Computed values

With DFT-PBEsol, we obtain for ordered TaW0.5Mo0.5N2 (P3m1, no. 156) a density of states within about 0.2 eV of the Fermi energy of 0.316 states/eV per atom, a polycrystalline shear modulus in the Voigt-Reuss-Hill approximation of 239.2 GPa, an E_VRH of 591.7 GPa, a C11 of 648.7 GPa, a C12 of 213.1 GPa and a C13 of 218.5 GPa. With DFT (LDA), we obtain for Ti4CN3 (Pmmm) a density of states within about 0.2 eV of the Fermi energy of 0.377 states/eV per atom. With OFR2, we obtain for WIrCu (P4/nmm) a density of states within about 0.2 eV of the Fermi energy of 0.681 states/eV per atom. Calculations on Pd5Ge (C2/m) (on the lattice of Ni5Ge) with DFT-r2SCAN yield a density of states within about 0.2 eV of the Fermi energy of 0.521 states/eV per atom. With rev-vdW-DF2, we obtain for Nb8Tl (Fmmm, no. 69) (on the lattice of Nb8Al) a density of states within about 0.2 eV of the Fermi energy of 0.884 states/eV per atom. With DFT-r2SCAN, we obtain for HfCuSi2 (P4/nmm, no. 129) a density of states within about 0.2 eV of the Fermi energy of 0.374 states/eV per atom. With DFT-PBEsol, we obtain for Ca2RuNiGe2 (P-4m2, no. 115) a density of states within about 0.2 eV of the Fermi energy of 0.608 states/eV per atom, a polycrystalline shear modulus in the Voigt-Reuss-Hill approximation of 40.44 GPa, an E_VRH of 100.9 GPa, a C11 of 141.2 GPa, a C12 of 50.32 GPa and a C13 of 48.68 GPa. Calculations on ZrNb3C4 (Pm-3m, no. 221) with WC yield a density of states within about 0.2 eV of the Fermi energy of 0.334 states/eV per atom. With vdW-DF2, we obtain for Li2AgZn (P4/mmm) (at 6 GPa) (remark: doubtful: it relaxed to a cell whose proportions differ from the given one's by over 8%) a density of states within about 0.2 eV of the Fermi energy of 0.322 states/eV per atom and a mean magnitude of the group velocity on the Fermi surface of 8.699 10⁵ m/s. With WC, we obtain for MgRh2NiC (P4/mmm, no. 123) (-0.8% biaxial strain in the (110) plane) a density of states within about 0.2 eV of the Fermi energy of 0.279 states/eV per atom, a strain energy per atom of 1.813 meV atom⁻¹ and an average in-plane stress (tensile positive) of -2.873 GPa. Calculations on ZrIrZnIn (F-43m) (-1% uniaxial strain along [110]) with DFT-r2SCAN yield a density of states within about 0.2 eV of the Fermi energy of 0.174 states/eV per atom, a mean magnitude of the group velocity on the Fermi surface of 2.650 10⁵ m/s, a strain energy per atom of 0.116 meV atom⁻¹ and a uniaxial stress σ (positive in tension) of -0.284 GPa. With DFT (LDA), we obtain for famatinite-type Cu3AsSe4 (+1.5% shear strain between [110] and [001]) a density of states within about 0.2 eV of the Fermi energy of 0.332 states/eV per atom, a strain energy per atom of 0.527 meV atom⁻¹ and a τ of 0.528 GPa. Calculations on In3AlNSb3 (Amm2, no. 38) (+4.5% shear strain between [010] and [001]) with DFT (LDA) yield a density of states within about 0.2 eV of the Fermi energy of 0.261 states/eV per atom, a strain energy per atom of 4.070 meV atom⁻¹ and a τ of 1.096 GPa. With TPSS, we obtain for Ga3Al2N4As (R3m) (remark: doubtful) a density of states within about 0.2 eV of the Fermi energy of 0.134 states/eV per atom. Calculations on NiAl4Si (P4/mmm, no. 123) (on the lattice of PtAl4Si) with r2SCAN+rVV10 yield a density of states within about 0.2 eV of the Fermi energy of 0.281 states/eV per atom. With DFT-HSE06, we obtain for Sc2SnTe4 (Cmmm) a density of states within about 0.2 eV of the Fermi energy of 0.261 states/eV per atom.